Formula  Space group  Case  Method  Result  experiment
monoclinic alumina(111) surface  C2/c, no. 15  -  r2SCAN meta-GGA  surface energy γ 1.6 J m-2  Al2O3 (phase not stated): mean surface energy = 0.905 J/m² (polycrystal)
trigonal CuY₆Cs₅Se₁₂  P321, no. 150  -  a learned potential, on slabs that it relaxed and DFT didn't  weighted surface energy ⟨γ⟩ from the Wulff construction (slabs optimised with an ML potential, not with DFT) 0.36 J m-2; Wulff area fraction of the main facet family from slabs relaxed with a machine-learning potential but not with DFT 60 %; equilibrium morphology flatness from MLFF-optimised slabs without DFT re-optimisation 2.9; elongation of the equilibrium crystal shape from slabs relaxed with a machine-learned potential rather than DFT 1; Wulff particle sphericity Ψ (surface slabs relaxed by a machine-learning force field, not DFT) 0.76  -
cubic Y₂CaS₄(211) surface  Fd3̄m, no. 227  -  r2SCAN meta-GGA  surface energy γ 0.8 J m-2  -
rhombohedral barium hexafluorosilicate  R3̄m, no. 166  -  QSGW  smallest direct gap from quasiparticle self-consistent GW 14.85 eV  -
Na2InGaTe4  I-42m  (310) surface  r2SCAN+rVV10  surface energy γ 0.4 J m-2  -
rhombohedral Ba₄Te₃  R3̄m, no. 166  -  r2SCAN+rVV10  density ρ 4.59 g/cm3; cohesion energy 4.10 eV atom⁻¹  -
trigonal PtRe₃Ti₅  P3m1, no. 156  -  DFT-LDA  density ρ 12.63 g/cm3; ΔE vs. competing phases 9 meV/atom; total DOS at the Fermi energy 0.51 per eV per atom  -
tetragonal double perovskite GaSr₂SbO₆  -  -  r2SCAN meta-GGA  density ρ 6.30 g/cm3; ΔE vs. competing phases -13 meV/atom; cohesion energy 5.07 eV atom⁻¹  density = 6.22 g/cm³ (tetragonal)
Ba7BiCu4Ir4O24  P1  -  r2SCAN+U  density ρ 8.01 g/cm3; ΔE vs. competing phases 27 meV/atom  -
TiMoC2  P63/mmc  -  r2SCAN meta-GGA  volume per atom 10 Å³/atom  -
cubic Al₆BaLi₄O₁₂  I4̄3m, no. 217  -  HSE06 hybrid DFT  calculated band gap 4.7 eV  -
hexagonal KBC₇  P6/mmm, no. 191  -  a learned potential, on slabs that it relaxed and DFT didn't  weighted surface energy ⟨γ⟩ from the Wulff construction (slabs optimised with an ML potential, not with DFT) 0.65 J m-2; Wulff area fraction of the main facet family from slabs relaxed with a machine-learning potential but not with DFT 69 %; equilibrium morphology flatness from MLFF-optimised slabs without DFT re-optimisation 7.64; elongation of the equilibrium crystal shape from slabs relaxed with a machine-learned potential rather than DFT 1; Wulff particle sphericity Ψ (surface slabs relaxed by a machine-learning force field, not DFT) 0.51  -
Ni6V2O9  P-31c  -  HSE06 hybrid DFT  highest magnetic moment on any atom 1.68 μB; μ_0M 0.00 T; magnetic energy difference ΔE = E_other − E_FM (lowest-energy other order) -40 meV per magnetic atom  -
perovskite barium zirconium sulfide  Pnma, no. 62  -  r2SCAN+rVV10  volume per atom 25 Å³/atom  -
cubic CdCa₃S₄  Pm3̄m, no. 221  -  r2SCAN meta-GGA  calculated smallest direct gap 0.98 eV  -
PtTl2  P63/mmc  -  r2SCAN meta-GGA  density ρ 13.03 g/cm3; ΔE vs. competing phases 162 meV/atom; cohesion energy 3.25 eV atom⁻¹; total DOS at the Fermi energy 0.38 per eV per atom  -
monoclinic Zr₃H₅(131̄) surface  C2/m, no. 12  -  r2SCAN meta-GGA  work function Φ 3.8 eV  -
tetragonal cobalt(II) telluride(001) surface  P4/nmm, no. 129  -  r2SCAN+rVV10  work function Φ 4.6 eV  -
monoclinic YTl₂Cs₆Te₄F₂₃  P2/m, no. 10  -  r2SCAN+rVV10  compression modulus 18 GPa  -
orthorhombic CuGa₂O₄H  Pmn2₁, no. 31  -  r2SCAN+D4  E_f -1.6 eV atom⁻¹  -
monoclinic CaGe₄O₉(100) surface  C2, no. 5  -  r2SCAN meta-GGA  ionization energy 7.4 eV  -
rhombohedral In₂La₅K₂Te₆(0001) surface  R3̄m, no. 166  -  r2SCAN+rVV10  surface energy γ 0.5 J m-2  -
monoclinic barium pyrovanadate(111̄) surface  C2/m, no. 12  -  r2SCAN meta-GGA  surface energy γ 0.5 J m-2  -
orthorhombic Nb₂TaGe₆  C222, no. 21  -  r2SCAN meta-GGA  compression modulus 158 GPa  -